DFT results

transition-state theory on rev-vdW-DF2//r2SCAN+rVV10 (no better than guessing on published processes) gives the initial uptake of bis(ethylbenzene)molybdenum after the inhibitor ethanol (100 Pa; a layer with a one-molecule gap in each cell wherever it stays) on clean Mo(110) vs. a-Si3N4 bearing 4.3 NH2/nm² and 4.3 NH/nm² (gas-phase precursor at a pressure of 10 Pa) (remark: this method missed its lab check on sticking probabilities; first steps on ideal surfaces, not a film's selectivity; one patch of a glass that a learned potential made; the slab has a lower form; this approach missed its lab check on selectivity; uptake on Mo(110) is rough; uptake on Si3N4 is rough) a log10 of the uptake rate on Mo(110) over that on Si3N4 (150 °C) of 10.1, a log10 of the uptake rate on Mo(110) over that on Si3N4 (250 °C) of 8.4 and a log10 of the uptake rate on Mo(110) over that on Si3N4 (350 °C) of 7.2.